First-principles data

1. PrPt$_{2}$(111) (Fd$\bar{3}$m) grown on Li$_{3}$Sb(111) (Fm$\bar{3}$m): r2SCAN+rVV10 (remark: this method failed a lab check: work of separation) work of separation per unit area 1.71 J/m2